DFT results

| Crystal | Symmetry | Functional | Result |
|---|---|---|---|
| BiBa4Cl5 | No. 71 | hybrid DFT (HSE06) | calculated minimum direct band gap 1.762 eV; harmonic mean of the directional hole effective masses 0.583 m_e |
| KTlI2 | R3m | r2SCAN+SOC | calculated minimum direct band gap 2.971 eV |